Simulation summary

r²SCAN gives an O atom (bonded to 3 In and 1 Zn; to 3 In without the defect; 3.15 Å from the defect) at interstitial H (charge -1; as a hydroxyl; nearest metals Zn at 2.6 Å, In at 2.7 Å, In at 2.8 Å, In at 3.0 Å and Ga at 3.2 Å) in amorphous In-Ga-Zn oxide (In:Ga:Zn = 2:2:1) (remark: not checked against measurements; a learned potential made the glass; metals trap two of the electrons, and in HSE06 such forms are almost never as stable as charge +1; includes a lasting rearrangement of the glass; without the cell's charged background, about 0.2 eV higher per unit of positive charge; with the core hole its sign may differ) an initial-state O 1s core-level binding energy shift relative to the O average in the defect-free film of -0.41 eV and a defect-induced initial-state shift in the O 1s binding energy of the same atom of -0.37 eV.
DD-PBE0 on HSE06 geometries predicts that a P–N defect pair (P(Si)–Nᵢ) in 4H-silicon carbide (P6₃mc, No. 186) (4H polytype, charge +1, spin 1/2, on the quasi-cubic site of Si, about C1 symmetry, nucleus: Si with 4 C at 1.82 to 1.89 Å, 1.82 Å from the atom with the most spin) has a ∫(ρ↑ − ρ↓) dV over the atom's Voronoi cell of 0.005 electrons.
RPBE on rescaled rev-vdW-DF2 geometries predicts that substitutional Nb at a site 2.1 Å below the Mo(110) surface (remark: the same calculation in rev-vdW-DF2 missed its lab check on pure metals) has a substitution energy of Nb for Mo relative to bulk Nb and bulk Mo of -0.37 eV and a segregation energy relative to the equivalent site 4.4 Å below the surface (negative if this site is favored) of 0.02 eV.
r²SCAN predicts that an In atom (bonded to 5 O; 3.32 Å from the defect) at interstitial H (charge -1; as a hydroxyl; nearest metals In at 2.4 Å, Zn at 2.5 Å, In at 2.5 Å, In at 2.8 Å and In at 2.9 Å) in amorphous mixed oxide of indium, gallium and zinc in the atomic proportions 4:1:1 (remark: such values missed their lab check, which had only other elements; a learned potential made the glass; metals trap two of the electrons, and in HSE06 such forms are almost never as stable as charge +1; includes a lasting rearrangement of the glass) has a ¹¹⁵In quadrupole coupling C_Q (eQV_zz/h) of -129 MHz and an asymmetry parameter of the nuclear quadrupole interaction of 0.82.
scalar-relativistic MP2 predicts that an isolated neutral B–Ar atom pair (lowest potential curve found, separated-atom asymptote set to zero) (remark: not checked against measurements) has an interatomic potential at 2.2 Å of 0.577 eV, an interatomic potential at 2.4 Å of 0.311 eV, an interatomic potential at 2.6 Å of 0.152 eV, an interatomic potential at 2.8 Å of 0.063 eV and an interatomic potential at 3 Å of 0.017 eV.
PBE0-D3(BJ)//ωB97X-D3(BJ) predicts that the gas-phase reaction HfCp2Cl2 + SiH3OH → Hf(OSiH3)CpCl2 + CpH (second reactant: a molecular model of a lone silanol, in its smallest model; surface modeled: silica) (remark: not checked against measurements; part of the path wasn't followed, so the barrier may be higher) has an enthalpy of the singlet transition state relative to the separated reactants at 298 K of 51.3 kJ mol⁻¹.
GGA-PBEsol gives the densely packed step exposing a triangular microfacet (step B) on the (111) facet of cobalt disilicide (fluorite structure, unreconstructed, full Si-Co-Si trilayer termination, single-layer step on vicinal (331), terrace width 7.6 Å, second most stable edge in PBEsol at midpoint chemical potentials, lowest-coordinated edge atom 4-fold Si, 1 excess Si per period relative to bulk and terraces) (remark: rough, as it depends on the slab's thickness; such dipoles came out smaller than the few measured ones) a step dipole per period along the edge (positive values lower the work function) of -0.092 D.
r²SCAN-D4/SMD//B3LYP-D4 gives H₃PO₄-mediated Zr–O bond scission in the ZrO₂ model cluster Zr(OH)₃-OZr(OH)₃ in water (microsolvated by 3 extra waters, 1 mol/L etchant, metal binds the entering ligand first) (remark: this method missed its lab check; the change with temperature is unreliable; the metal has fewer neighbors than in many solids, so may react far more easily than its film; the metal may hold too few waters; ωB97M-V's barriers on metals are below measured ones; forms with a further bridge, which can be much lower, were left out) a log10 of the reaction rate per bond in 1/s from the Eyring equation at 80 °C with 1 M etchant of 3.2 and a log10 of the reaction rate per bond in 1/s from the Eyring equation at 160 °C with 1 M etchant of 4.5.
r²SCAN+rVV10 gives wurtzite ZnO alloyed with Ca at 25% of the cation sites ((0001)-oriented film at -1% biaxial strain, single Zn₃₆Ca₁₂O₄₈ special quasirandom structure) (remark: this method missed its lab check) a high-frequency dielectric constant perpendicular to the c axis of 3.92 and an electronic contribution-only relative permittivity ε∞,33, 3 ∥ c of 3.97.
r²SCAN+SOC + Boltzmann transport with a constant relaxation time predicts that Lu3Ni6Si2 (Im-3m) (r2SCAN structure) (remark: the same calculation in r2SCAN missed its lab check on Hall coefficients for a constant mean free path) has an ordinary RH at 295 K (low-field limit, negative if electron-like) of -13.0 ×10⁻¹⁰ m³/C.
RPBE//rev-vdW-DF2 gives the reaction RuF5(g) + 5/2 H2(g) → Ru(s) + 5 HF(g) (remark: this method missed its lab check, putting depositions too far uphill) an electronic reaction energy ΔEr of -4.16 eV, a Gibbs free energy of reaction at 200 °C and 1 bar partial pressure of each gas of -4.83 eV, a Gibbs free energy of reaction at 300 °C and 1 bar partial pressure of each gas of -5.04 eV and a Gibbs free energy of reaction at 400 °C and 1 bar partial pressure of each gas of -5.24 eV.
PBEsol on rescaled r²SCAN geometries gives an unsupported nanowire of diameter 0.44 nm with its axis along [001], made of tungsten disilicide (I4/mmm, No. 139) (W₃Si₆ per period, 9 atoms in total) (remark: partly reconstructed from the ideal cut) a DOS at EF of 0.633 states/(eV atom).